Simulation summary

compound, space group, case, theory, remark, result
Si5CGe4, I-4m2, +1% biaxial strain in the (001) plane, DFT (PBE), -, density of states within about 0.2 eV of the Fermi energy 0.068 states/eV per atom; strain-induced change in total energy 1.874 meV/atom; average in-plane stress (tensile positive) 1.592 GPa
Sr2PbMnO6, P-3m1, -, mBJ, not the ground state, maximum spin magnetic moment on a single atom 2.702 μ_B
NaBiS2, Cmmm, -, DFT (PBEsol), -, electron band mass 0.14 m_0
BaSr2Hf3O9, P-3m1, -, AM05, -, atomic volume 14.0 A^3/atom
Zn2SSe, P-4m2, -, SevenNet-0 (machine-learned potential), -, G_VRH 25.62 GPa; VRH-averaged elastic modulus E 67.82 GPa; elastic modulus C11 105.1 GPa; elastic modulus C12 34.16 GPa; elastic modulus C13 53.59 GPa; elastic modulus C33 84.62 GPa
WCrO6, Cmm2, -, LAK, -, electron band mass 1.16 m_0
ordered In0.5Ga0.5S, P63mc, -, PET-OMAD-S+D3(BJ) (machine-learned potential), -, atomic volume 22.3 A^3/atom
InBP2, P-4m2, +1.5% biaxial strain in the (001) plane, r2SCAN meta-GGA, -, strain perpendicular to the (001) plane -0.961 %